DFT results

crystal & symmetry & case & method & remark & result \\
\hline
Cd3Hg3Zn2Se8 & Cmm2 & neutral Se vacancy (next to 3 Hg and 1 Zn), 32-atom cell, from the pure elements & hybrid DFT (HSE06) & doubtful: it includes the strain energy of another functional's geometry & formation energy 2.02 eV \\
Mn-Fe-Co compound MnFe$_4$Co$_3$ & R$\bar{3}$m & chromium-on-manganese substitution, 1 in 4 & DFT (r2SCAN) & - & unit-cell parameter a 8.036 Å; lattice parameter c 4.928 Å; ⟨d$_{NN}$⟩ (dopant site, 8-fold coordination) 2.430 Å; change in cell volume per atom -0.434 % \\
spinel GeCu$_2$O$_4$ & - & phosphorus-on-copper substitution, 1 in 8 & DFT (PBEsol) & doubtful: it relaxed to a cell whose proportions differ from the given one's by over 8% & net magnetic moment of the simulation cell (spin only) 0.613 μ_B; maximum local spin moment 0.497 μ_B \\
Pb$_4$SSe$_2$Te (110) surface & P4/mmm & 15.4 Å film & DFT (PBEsol) & doubtful & surface energy γ 0.14 J m-2 \\
lithium lutetium nickel germanide LiLuNiGe & F$\bar{4}$3m & (110) facet, 6.5 Å film & HLE16 & - & workfunction 2.72 eV \\
tantalum niobium tungsten carbide Ta$_2$NbWC$_4$ & P4mm & - & DFT (r2SCAN) & - & near-Fermi-level density of states (DOS, window half-width ≈ 0.2 eV) 0.345 states/eV per atom \\
WMoS$_3$Se & - & indium-on-tungsten substitution in a sheet, 1 in 6 & DFT (r2SCAN) & doubtful & workfunction 5.67 eV \\
cesium silver copper oxide Cs$_2$AgCuO$_4$ & Amm2 & (010) facet, 10.4 Å film & SevenNet-0 (machine-learned potential) & - & surface energy γ 0.15 J m-2 \\